Task: estimate the r2SCAN result for Nb2Pb2O7 (C2/m, No. 12).
Answer: volume 15.2 Å³ per atom